* ordered Sr₀.₅Ca₀.₅RhN (P4̄m2, tetragonal): r²SCAN elastic stiffness constant C11 343 GPa, elastic stiffness constant C12 54.7 GPa, elastic stiffness constant C13 60.0 GPa, elastic stiffness constant C33 102 GPa, elastic stiffness constant C44 36.2 GPa, elastic stiffness constant C66 29.6 GPa
* KTlCO₃ (C2/c, monoclinic): r²SCAN hole mass along the b-axis 3.6 m_e, m* of holes at 5° from the a-axis 6.7 m_e